Simulation summary

ordered In0.5Ga0.5P0.5As0.5 (space group Pm) by DFT-PBE => calculated energy gap between occupied and unoccupied states 0.132 eV
GaVSe4 (space group I-4) by DFT-PBEsol => calculated energy gap between occupied and unoccupied states 0.000 eV
zinc-blende InSb, As_Sb center, 1/16 substitution by DFT-PBEsol => calculated energy gap between occupied and unoccupied states 0.000 eV
LaTaN2O (space group Fmmm), C_N center (6-fold site), 1/12 substitution by DFT-PBEsol => calculated energy gap between occupied and unoccupied states 0.000 eV
ordered Ga1.5Al0.5NP (space group P3m1), O_N center (next to 3 Al and 1 Ga), 1/8 substitution by DFT-PBE => calculated energy gap between occupied and unoccupied states 0.000 eV
Bi3Te2S (space group P-3m1) by r2SCAN+D4 => calculated energy gap between occupied and unoccupied states 0.056 eV
YScPt2Bi2 (space group P-4m2) by PBE0 => calculated energy gap between occupied and unoccupied states 0.000 eV
willemite-II Si3N4 (space group I-43d), C substituting for N, 6.25% C by r2SCAN0 => calculated energy gap between occupied and unoccupied states 3.778 eV, total spin moment per cell 1 Bohr magnetons, maximum site-projected spin moment 0.403 Bohr magnetons